First-principles data

Compound & Space group & Theory & D(E) averaged from about 0.4 eV below to about 0.4 eV above E$_F$ [states/eV per atom] \\
\hline
Ba$_2$Ge$_2$Mg$_6$Si & No. 38 & DFT (LDA) & 0.392 \\